Calculated properties

Formula	Space group	System	Method	Average DOS within approximately ±0.2 eV of the Fermi level [states/eV per atom]
LaNi3Zn2	Cmcm	(110)-oriented surface, 12.2 Å thin film	hybrid DFT (HSE06)	0.416